DFT results

r²SCAN run on beta-Si3N4 (P63/m), Zn on Si's site, net spin 1 μB at charge +1 and 2 μB at charge 0 (remark: the spin is unsure; a lower electronic state was found; one vibration describes it poorly; one charge would lose its carrier to a band; from an extrapolated curve; such values missed their lab check) finished: SHR in charge state +1, from the geometry of charge state 0 = 68